Calculated properties

harmonic transition-state theory on RPBE//rev-vdW-DF2 run on the reaction AlI3* → AlI2* + I* on Al/Rh-terminated RhAl(110) precovered with 11.9 F per nm², 1.01 nm² cell (remark: the layer has a lower arrangement that the search missed; the saddle has no imaginary mode on a rigid slab; the surface itself rearranges; counts from the reactant's rearranged layer; may include a further rebuilding of the surface; any barrier to entering the layer is left out; may be too fast, as any rise to the separated fragments isn't counted) finished: decadic logarithm of the reactive sticking coefficient at 300 °C in the absence of blocking by the layer = -0.6
r2SCAN+rVV10//rev-vdW-DF2 run on adsorbed CH2CHCH2 on the Ni-terminated δ-phase Ni2Si(100) slab (lattice parameters b < a < c) with a preadsorbed Cl coverage of 1.9 nm⁻², 1.05 nm² cell (remark: the same calculation in rev-vdW-DF2 missed its lab check on clean surfaces) finished: ΔE_form (ref. CH4(g) and H2(g)) = 2.24 eV, ΔΔE_ads vs. clean surface (positive = weaker binding) = 0.07 eV
LAK on r2SCAN geometries run on amorphous oxide of Ga and Zn in the atomic ratio 2:1, H atom (neighbours Zn at 1.69 Å (which has 3 O), Ga at 1.75 Å (4 O); nearest O at 2.48 and 2.64 Å) at an O vacancy holding one H (charge -1; as H on metal; the missing O was bonded to 2 Ga and 2 Zn; nearest metals Ga at 1.8 Å, Zn at 2.1 Å, Zn at 2.1 Å, Ga at 2.4 Å and Ga at 3.3 Å) (remark: such values missed their lab check, which had only other elements; a learned potential made the glass; metals trap two of the electrons; includes a lasting rearrangement of the glass) finished: quadrupolar coupling C_Q(²H) = 0.072 MHz, quadrupole asymmetry parameter η = 0.23
DFT (r2SCAN) run on cubic silicon carbide (SiC) [#216], Al on Si's site at the C core of the 30° Shockley partial, Burgers vector 1/6⟨112⟩, line along ⟨110⟩, glide plane (111), core structure: glide set, with its core atoms paired along the line, one defect per 12.3 Å of line (remark: this method missed its lab check in Si) finished: binding energy to the dislocation (positive = attractive) at a Fermi level 0.49 eV above the VBM = 0.41 eV, binding energy to the dislocation (positive = attractive) at a Fermi level 1.72 eV above the VBM = 0.41 eV
transition-state theory on r2SCAN+rVV10 run on porous organosilicate glass (SiCOH) with two methyl groups to three Si (modelled as Si27C18O45H54), reaction Si-CH3 + CH3OH → Si-OCH3 + CH4 of one molecule with one Si-CH3 bond, at one 1.85 Å bond picked for a low product, with the attacked Si bonded to 3 O and 1 C, and the leaving C to 3 H and 1 Si at angles of 111°, 111° and 112° to the bond (remark: not checked against measurements; the glass is a bond-switching model; no tunnelling or back reaction) finished: decadic logarithm of the kinetic prefactor in s⁻¹ with the zero-point vibrational term at 25 °C = 13.0, lg k at 400 °C (rate constant k in s⁻¹, reactant molecule already beside the bond) = -4.7, log₁₀ k_eff (effective rate per bond in s⁻¹, equilibrium with 1 bar gas, 400 °C) = -8.9, decadic logarithm of the kinetic prefactor in s⁻¹ with the zero-point vibrational term at 400 °C = 11.8, lg k at 900 °C (rate constant k in s⁻¹, reactant molecule already beside the bond) = 2.0, log₁₀ k_eff (effective rate per bond in s⁻¹, equilibrium with 1 bar gas, 900 °C) = -3.1
HSE06 ΔSCF on r2SCAN+rVV10 geometries run on α-cristobalite SiO2(101) surface with 4.9 single silanol groups per nm², C atom (in C8H17FeN2; bonded to 2 N and C) of the adsorbed product of the step O-H* + Fe(iPr-amd)2 → O-Fe(iPr-amd)* + HiPr-amd (iPr-amd = N,N'-diisopropylacetamidinato), coverage 0.61 per nm² (remark: not checked against measurements; the product may have lower forms; less sure, as electrons probably drifted into a level that the hole pulls down) finished: shift in C 1s core ionisation energy relative to carbon attached to 4 H in CH4 gas = 1.29 eV
DFT (r2SCAN) run on amorphous oxide with a metal composition of In:Ga:Zn = 2:1:1, In atom (bonded to 4 O and 1 H; to 6 O without the defect; 1.82 Å from the defect) at an O vacancy with one H 3.4 Å away (charge -1; as H on metal; the missing O was bonded to 3 In and 1 Zn; the metals nearest to the vacant site are Ga at 1.6 Å, In at 1.7 Å, In at 2.4 Å, Zn at 3.0 Å and In at 3.6 Å) (remark: not checked against measurements; a learned potential made the glass; metals trap two of the electrons, and in HSE06 such forms are almost never as stable as charge +1; without the cell's charged background, about 0.2 eV higher per unit of positive charge; with the core hole its sign may differ) finished: In 1s binding energy shift in the initial-state approximation, relative to the In mean in the pristine film = 0.19 eV, initial-state In 1s core-level binding energy shift relative to the same atom in the defect-free structure = 0.23 eV
r2SCAN with HSE06 band edges run on Aurivillius-phase SrBi2Ta2O9 [Cmc21], Ir on Bi's site (remark: spin-orbit coupling matters here, and is left out; less sure for a partly filled d or f shell; the carriers may be the host's own; a charge may not be stable; the host's gap is unsure) finished: ε(4+/3+) − E_v = 1.07 eV, E_c − ε(4+/3+) = 2.69 eV
RPBE on r2SCAN geometries run on Zr [P63/mmc], Be migration by the vacancy mechanism, on Zr's site, paired with a vacancy of Zr (remark: the same calculation in r2SCAN missed its lab check on differences between solutes) finished: E_a for diffusion, equilibrium c_v = 2.95 eV, Q at fixed vacancy concentration = 0.89 eV
ωB97M-V/SMD//B3LYP-D4 with 12 explicit outer waters run on [In(H2PO4)2(H2O)4]⁺(aq) + H2PO4⁻(aq) ⇌ [In(H2PO4)3(H2O)3](aq) + H2O, ligand, in any protonation state: phosphate (remark: this method missed its lab check; the method's mean absolute error on like measurements is 2.5 log units) finished: log10 of the stability constant at 25 °C = 0.5, standard reaction free energy ΔG° at 25 °C = -3.0 kJ/mol
rev-vdW-DF2 run on atomic N adsorbed on Ru(0001) precovered with 1.3 dmpd per nm², 1.59 nm² cell, dmpd: 2,4-dimethylpentadienyl finished: Bader charge on the adsorbate (net) = -0.89 e, ΔΦ (after minus before adsorption) = 0.03 eV, highest harmonic wavenumber of the adsorbate = 540 cm^-1
PBEsol on r2SCAN geometries run on cubic nickel disilicide (NiSi2) [#225], vacancy-mediated Ti diffusion, on Ni's site, paired with a vacancy of Ni (remark: not checked against measurements) finished: solute–vacancy binding enthalpy at 0 K (positive when the pair is bound) = 0.86 eV
hybrid DFT (HSE06) run on Ga7AlAs8 [F-43m], Be on Al's site, an ordered alloy, with the pure elements as reservoirs (remark: not checked against measurements) finished: ΔH_f (E_F = E_VBM + E_g/2) = 0.65 eV, lowest-formation-energy charge state at midgap = -1 e, formation energy (charge -1, Fermi level at VBM) = 1.39 eV
TASK on r2SCAN+rVV10 geometries run on a shorted capacitor of wurtzite Al0.67Sc0.33N (0001) between Mo(110) electrodes, 8 cation planes thick, ordered alloy with zigzag chains of the rarer cation, bcc Mo strained to fit the film, abrupt single-domain model, with Hf in place of all the outermost cations at its top interface, at the bottom electrode (remark: the same calculation in r2SCAN+rVV10 missed its lab check; includes any change in the interface's bonding) finished: ΔΦ_B for electrons (P away from electrode − P toward electrode) = -0.58 eV
r2SCAN+rVV10 on r2SCAN geometries run on clean monoclinic HfO2(-111) surface, one impact of a neutral 25 eV Br atom, incident along the normal, aimed at a point 0.1 Å from the highest Hf atom, on a line that passes 1.69 Å from O at the top and 0.10 Å from Hf 0.9 Å below the top, slab at 0 K, at the moment of the greatest force on the projectile (remark: not checked against measurements; one trajectory, not a mean) finished: potential energy referenced to the undisturbed surface and a distant projectile = 17.45 eV
r2SCAN on r2SCAN+rVV10 geometries run on vitreous Al2SiO5, reaction Si-O + H2 → Si-H + H-O of one molecule with one Si-O bond, mean over 3 typical bonds (remark: the same calculation in r2SCAN+rVV10 missed its lab check on reaction energies; a learned potential made the glass; the search is unsure in glasses with a metal; at some sites the attacked bond doesn't fully break) finished: reaction energy relative to the gas-phase molecule and the pristine glass (negative = exothermic) = 1.66 eV
rev-vdW-DF2 run on CH2 adsorbed on Rh(111) precovered with 1.3 hfac per nm², 1.57 nm² cell, hfac: hexafluoroacetylacetonate (remark: this method missed its lab check on clean surfaces; the clean surface's cell may differ in width) finished: ΔΔE_ads vs. clean surface (positive = weaker binding) = -0.01 eV
DFT (r2SCAN) run on ZnO (space group P63mc) doped with 2.6×10²¹ cm⁻³ P (6.25% of the Zn sublattice), periodic array of neutral dopants, at the undoped r2SCAN lattice, site symmetry m, no spin-orbit coupling (remark: the same calculation in HSE06 missed its lab check) finished: calculated dopant-induced band-gap change ΔE_g between host-derived band edges = 0.599 eV
DFT (r2SCAN) run on O interstitial near the amorphous HfO2/amorphous In2O3 interface, 2.4 Å into the amorphous HfO2 from interface 1, bonded to 1 Hf + 2 O at charge +2, bonded to 2 Hf + 2 In at charge -2, Fermi level at the VBM of amorphous In2O3, against O2 molecules (remark: one site in one model; its depth differs with its charge; not checked against measurements) finished: formation energy (q = +2) = 0.76 eV
r2SCAN+rVV10 run on bare Ir(111) surface, gain peak (mostly the antisymmetric C-H stretch of CH2 bonded to two C) in the infrared difference spectrum (after less before, reacting groups only, field normal to the surface, 20 cm-1 line width) of the step Ru(EtCp)2 → C14H17Ru* + H* (Ru(EtCp)2 dissociates at a C-H bond of an ethyl's CH3), 1.0 nm² cell (remark: such values missed their lab check in r2SCAN+rVV10; the product may have lower forms) finished: wave number (harmonic) = 3003 cm^-1
DFT (r2SCAN) run on orthorhombic Ru2Si [#62], free-standing 0.58 nm diameter [001] nanowire, 15 atoms per repeat, as Ru10Si5 (remark: partly reconstructed from the ideal cut; magnetic here, unlike the bulk, perhaps spuriously) finished: average change in bond distances from the unrelaxed bulk cut to the optimized geometry = -2.9 %, max. NW cross-sectional width (nucleus to nucleus) = 4.7 Å
RPBE ΔSCF on r2SCAN+rVV10 geometries run on pristine Pd(111), Ga atom (in CH3Ga; bonded to C, and to 3 Pd of the surface) of reacted GaMe3 (split into CH3Ga (on Pd) and 2 × CH3 (on Pd)), coverage 0.95 per nm² (remark: its lab check passed, but had no case like this; its calibration, in a metal, may not carry over; other products may be lower) finished: Ga 2p3/2 core-level binding energy relative to E_F (calibrated against one experimental peak) = 1116.23 eV
DFT (r2SCAN) run on amorphous oxide of In and Zn in the atomic ratio 1:1, Zn atom (bonded to 4 O; 3.52 Å from the defect) at an O vacancy with one H 4.6 Å away (charge -1; as H on metal; the missing O was bonded to 3 In and 1 Zn; the metals nearest to the vacant site are In at 1.7 Å, In at 2.3 Å, In at 2.5 Å, In at 2.5 Å and Zn at 3.5 Å) (remark: not checked against measurements; a learned potential made the glass; it may ionize in a larger cell; metals trap two of the electrons, and in HSE06 such forms are almost never as stable as charge +1; without the cell's charged background, about 0.2 eV higher per unit of positive charge; with the core hole its sign may differ) finished: Zn 1s binding energy shift in the initial-state approximation, relative to the Zn mean in the pristine film = 0.05 eV, initial-state Zn 1s core-level binding energy shift relative to the same atom in the defect-free structure = 0.08 eV
HSE06 at r2SCAN's lattice run on zircon (ZrSiO4), P_Si-La_Zr pair, charge 0, C2v symmetry finished: ⟨d(P–O)⟩ over 4 O neighbors of the defect P = 1.533 Å